DFT (PBEsol) predicts that Na2CdGeSe4 [I-42m] has an electron effective mass m* of 0.37 m_e.
HSE06 hybrid DFT predicts that W2TaSi6 [C222] has an average DOS within approximately ±0.2 eV of the Fermi level of 0.197 states/eV per atom.
PET-MAD-S 1.6 (machine-learned potential) predicts that Ru2W3NbC3 [P3m1] has a volume of 12 Å^3/atom.
DFT-LDA gives Ag2MgSiS4 [I-42m] (remark: without LO-TO splitting) a maximum zone-center phonon frequency (no LO-TO splitting) of 502 cm⁻¹.
HSE06 hybrid DFT gives NbAgCo4 [F-43m] (remark: doubtful) a formation energy of 0.0 eV atom⁻¹.
SCAN+rVV10 predicts that B5PAsSb3 [R3m] has a harmonic average of the effective mass of holes over crystal directions of 0.221 m_e.
r2SCAN meta-GGA gives Lu3MgO [Pm-3m] a formation energy of -1.2 eV atom⁻¹.
MACE-MPA-0 (machine-learned potential) predicts that SrMgAgZn [R3m] has a Voigt–Reuss–Hill shear modulus of 15.67 GPa, an isotropic Young's modulus in the Voigt–Reuss–Hill (VRH) scheme of 39.52 GPa, an elastic stiffness c11 of 62.71 GPa, an elastic stiffness c12 of 26.37 GPa, an elastic stiffness c13 of 13.86 GPa and an elastic stiffness c33 of 32.72 GPa.
mBEEF gives SnSb2O6 [C2/c] a volume of 13 Å^3/atom.
EAM (force field) gives AgTi [Pmma] (remark: without LO-TO splitting) a maximum zone-center phonon frequency (no LO-TO splitting) of 244 cm⁻¹.
HSE06 hybrid DFT gives AgLiSe [Cmme] a calculated direct band gap of 3.223 eV.
r2SCAN meta-GGA gives MnCd2Se3 [P63mc] (remark: not the ground state) a lowest ω_opt(Γ) (< 0 if imaginary) of 21.76 cm⁻¹.
r2SCAN meta-GGA gives MgAg2GeSe4 [I-4] (+1.6% uniaxial strain along [100], other dimensions held) (remark: without LO-TO splitting) a maximum zone-center phonon frequency (no LO-TO splitting) of 274 cm⁻¹.
r2SCAN+D3(BJ)-ATM predicts that delafossite CuScO2 [R-3m] (uniaxial strain ε = -1.6% along [1-100]) has a lowest ω_opt(Γ) (< 0 if imaginary) of 137.4 cm⁻¹, an ε∞ (isotropic average) of 5.557 and a n∞ (orientational average) of 2.357.
r2SCAN meta-GGA predicts that ScZrN2 [P4/mmm] (-0.5% uniaxial strain along [110]) has a cell parameter a of 3.206 angstrom, a lattice parameter c of 4.537 angstrom, a ρ_calc of 5.848 g/cm³, a mean nearest-neighbour distance of 2.260 angstrom, a shortest N nearest-neighbour distance of 2.260 angstrom and a maximum distance from N to its first-shell neighbors of 2.273 angstrom.
PET-MAD-S 1.6 (machine-learned potential) predicts that ordered Ba0.5Sr0.5Se0.5Te0.5 [R3m] (remark: without LO-TO splitting) has a maximum zone-center phonon frequency (no LO-TO splitting) of 142 cm⁻¹.